At the r2SCAN0 level, monoclinic MgGaAlS3Se (space group Cm) shows a calculated bandgap of 4.3 eV.
In experiments on unstrained SiO2 (amorphous, fused silica), the band gap is 9.0 eV (298 K). According to r2SCAN, β-tridymite silicon(IV) oxide (space group P63/mmc) ([1-100], [0001] shear strain component = +1.2%) has a calculated bandgap of 6.0 eV.
At the r2SCAN+rVV10 level, C10H10O4Te2 (space group P-1) shows a calculated bandgap of 2.7 eV.
According to HISS+SOC, Ti2GaN (space group P63/mmc) (+1.6% uniaxial strain along [1-100]) has a calculated bandgap of 0.0 eV.
At the HSE06 level, orthorhombic MgB4 (magnesium tetraboride) (space group Pnma) shows a calculated bandgap of 0.7 eV.
According to HSE06, tetragonal Ti3NbCoAl5 (space group P4mm) (uniaxial strain ε = -3% along [001]) has a calculated bandgap of 0.0 eV.
According to HSE06, BaAl2TiO6 (space group R-3) (on the lattice of BaAl2HfO6) has a calculated bandgap of 4.8 eV.
According to N12-SX, tetragonal Ti6TlInN2 (space group P4/mmm) has a calculated bandgap of 0.0 eV.
According to HSE06, tetragonal NiCu3Al (space group I4mm) (external pressure of 2.5 GPa) has a calculated bandgap of 0.0 eV.
According to r2SCAN+D3(BJ), orthorhombic SO2Cl2 (sulfuryl dichloride) (space group Fdd2) (external pressure of 1 GPa) (remark: doubtful: it relaxed to a cell whose proportions differ from the given one's by over 8%) has a calculated bandgap of 4.4 eV.
At the PBEsol level, orthorhombic HfSnS2Te2 (space group Imma) (-1.2% (001) biaxial strain) shows a calculated bandgap of 0.0 eV.
According to r2SCAN+SOC, rhombohedral CsOsF6 (caesium hexafluoroosmate(V)) (space group R-3m) (uniaxial strain ε = -0.5% along [1-100]) has a calculated bandgap of 1.8 eV.
At the WC level, orthorhombic HfGeSeTe3 (space group Cmc21) shows a calculated bandgap of 0.4 eV.
At the HSE06 level, trigonal Hf4ZrSe8Te2 (space group P3m1) (external pressure of 8 GPa) shows a calculated bandgap of 0.0 eV.
At the LDA level, tetragonal TaCo2Al5 (space group I4/mmm) (external pressure of 1.5 GPa) shows a calculated bandgap of 0.0 eV.
According to HSE06, tetragonal Ta7Ni (space group I4/mmm) has a calculated bandgap of 0.0 eV.
At the HSE12 level, rhombohedral La2SnBr2 (space group R-3m) (+1% (0001) biaxial strain) shows a calculated bandgap of 0.8 eV.
According to HSE06, tetragonal Ag3BiSe4 (space group I-42m) (-2.4% (001) biaxial strain) has a calculated bandgap of 0.0 eV.
According to WC, In2Ga3P3Sb2 (space group R3m) has a calculated bandgap of 0.0 eV.
According to PBE0, GaAl3B2N6 (space group P3m1) (at 10 GPa) has a calculated bandgap of 5.8 eV.
According to r2SCAN, tetragonal Cs2MoBr5I (space group I4mm) (-2.25% equibiaxial strain in (001), other strain components zero) has a calculated bandgap of 0.0 eV.
According to HSE06, MgCd4S2Se3 (space group R3m) has a calculated bandgap of 1.8 eV.
At the r2SCAN+rVV10 level, SnReS4 (space group P3m1) shows a calculated bandgap of 0.0 eV.
According to LDA, cubic UCo4Ga (space group F-43m) has a calculated bandgap of 0.0 eV.
According to HSE06, tetragonal FeNi2Ga (space group P4/mmm) (external pressure of 5 GPa) has a calculated bandgap of 0.0 eV.
According to r2SCAN+rVV10, monoclinic Mo4SSe3Te4 (space group Cm) has a calculated bandgap of 0.7 eV.
At the PBEsol+DMFT level, orthorhombic Nb2PtLi3 (space group Pmm2) shows a calculated bandgap of 0.0 eV.
According to HISS, Au2NiSn (space group R3m) (+5.4% shear strain between [1-100] and [0001]) has a calculated bandgap of 0.0 eV.
According to rev-vdW-DF2, orthorhombic Zr4NiPd3Bi4 (space group Fmm2) has a calculated bandgap of 0.0 eV.
At the DSH level, triclinic C6H16Al2Cl4N2 (space group P-1) (external pressure of 1.5 GPa) shows a calculated bandgap of 9.2 eV.
At the PBEsol level, trigonal Pb5MgSe3Te3 (space group P3m1) (-4.5% (11-20) biaxial strain) shows a calculated bandgap of 0.0 eV.
According to PBEsol, orthorhombic Li2SiTe3 (space group Imm2) (remark: doubtful: the gap is so narrow that the bands may be crossed or inverted) has a calculated bandgap of 0.1 eV.